- CdHgOTe (No. 81), SL with (m, n) = (2, 2): DFT (PBEsol) mean atomic volume 23.9 Å³ per atom
- ZrVPt4Ga2 (No. 164), SL with (m, n) = (2, 2): DFT (PBEsol) mean atomic volume 16.1 Å³ per atom
- Ba2La4FeCo (No. 160), SL with (m, n) = (1, 1): HISS mean atomic volume 37.7 Å³ per atom
- Pt10InPb (No. 47): MACE-MPA-0 (machine-learned potential) mean atomic volume 16.6 Å³ per atom